DFT results

formula	system	functional	remark	migration barrier over 10 Å from the lowest-energy site [eV]
one additional Ca atom in an amorphous borosilicate network with four B atoms per 15 Si atoms	charge +2, mean over cells	r²SCAN	not checked against measurements; the glass is a bond-switching model	1.20
an extra Ge atom in amorphous ZrO2	charge +4, mean over cells	HSE06 on r²SCAN geometries	not checked against measurements; a learned potential made the glass; a lower path may be missing; a saddle is unconfirmed	4.14
an extra Ni atom in amorphous La2O3	charge +2, mean over cells	PBEsol on r²SCAN geometries	not checked against measurements; a learned potential made the glass; may be too low, as a lower state was found	2.67
interstitial Ru in amorphous ZrSiO4	charge +1, mean over cells	r²SCAN	not checked against measurements; a learned potential made the glass; an electronic state is unsure	1.66
interstitial Rh in amorphous CaMgSi2O6	charge 0, mean over cells	HSE06 on r²SCAN geometries	not checked against measurements; a learned potential made the glass; a lower path may be missing	1.89
an extra Rh atom in amorphous Ta2O5	charge +2, mean over cells	r²SCAN	not checked against measurements; a learned potential made the glass	1.75
interstitial Ga in amorphous La2Si2O7	charge +3, mean over cells	HSE06 on r²SCAN geometries	not checked against measurements; a learned potential made the glass; a lower path may be missing	3.33
an extra Ni atom in organosilicate glass (SiCOH) with CH2 as a quarter of its bridges	charge 0, mean over cells	r²SCAN+rVV10 on r²SCAN geometries	not checked against measurements; the glass is a bond-switching model	1.33